DFT results

[DFT (r2SCAN)] CaCuZn3 (space group Cmcm): interband part of Im ε(ω) at a photon energy of 0.5 eV = 119, interband part of Im ε(ω) at a photon energy of 0.75 eV = 57, interband part of Im ε(ω) at a photon energy of 1 eV = 34, interband part of Im ε(ω) at a photon energy of 1.25 eV = 23, interband part of Im ε(ω) at a photon energy of 1.5 eV = 23, interband part of Im ε(ω) at a photon energy of 2 eV = 16
[DFT (r2SCAN)] cubic MgPdAuSn (space group F-43m): calculated E_gap with SO coupling = 0.00 eV
[DFT (r2SCAN)] monoclinic Ba4Sr2Ca3 (space group C2/m): elastic modulus c11 = 24.9 GPa, elastic modulus c12 = 10.3 GPa, elastic modulus c13 = -1.9 GPa, elastic modulus c22 = 16.8 GPa, elastic modulus c23 = 8.0 GPa, elastic modulus c33 = 22.5 GPa
[DFT (r2SCAN)] OsSb2 (space group Pnnm): G = 98.9 GPa, elastic modulus (E) = 240 GPa, Poisson's coefficient ν = 0.21, volumetric mass density = 11.1 g/cc, bulk modulus under hydrostatic loading = 137 GPa, universal anisotropy factor AU = 0.52; vs measured: density 11.45 g/cm³ (loellingite)